First-principles data

With PBEsol+D3, we obtain for RbSeO4F [P-1, #2] (remark: doubtful: it includes the strain energy of another functional's geometry) a formation energy of -0.79 eV per atom.

Calculations on Cd4MnPd5 [P4/mmm, #123] (no spin) with DFT (LDA) yield a volume of 15.1 Å³ per atom.

With DFT (LDA), we obtain for Co7Al [Fm-3m, #225] (+1.6% biaxial strain in the (001) plane, other dimensions held) a net magnetic moment of 1.21 μB per atom.

With r2SCAN+D4, we obtain for CSe2 [P42/mnm] a calculated smallest direct gap of 2.520 eV.

Calculations on Hf4MoN3 [P6_3/mmc, #194] with MACE-MPA-0 (machine-learned potential) yield an elastic constant C44 of 85.10 GPa, a Poisson's ratio (Hill average) of 0.336, a longitudinal speed of sound in a polycrystal of 5.375 km/s, a transverse speed of sound in a polycrystal of 2.672 km/s and an elastic Debye temperature of 374.6 K.

Calculations on LaInWO6 [P312, #149] with GAM yield a formation energy of -2.05 eV per atom.

Calculations on Nb2FeIr [P4/mmm] (on the lattice of Hf2FeIr) with DFT-PBEsol yield a net magnetic moment of 0.48 μB per atom.

With DFT-PBEsol, we obtain for Ba4Bi2S [I4/mmm, #139] a mean electron effective mass of 0.09 electron masses.

Calculations on B5P2AsSb2 [R3m, #160] with PET-OMat-S (machine-learned potential) yield a formation energy of 0.12 eV per atom.

Calculations on Sr3Mg3In2Ga [P-62m, #189] with DFT-r2SCAN yield a volume of 29.7 Å³ per atom.

With vdW-DF2, we obtain for Hf2InC MAX phase [P6_3/mmc, #194] a density of states within about 0.2 eV of the Fermi level of 0.255 states/eV per atom.

Calculations on RbYIn2Br6 [R3, #146] (on the lattice of RbYIn2Cl6) with DFT-r2SCAN (remark: doubtful: it relaxed to a cell whose proportions differ from the given one's by over 8%) yield a calculated band gap of 3.11 eV.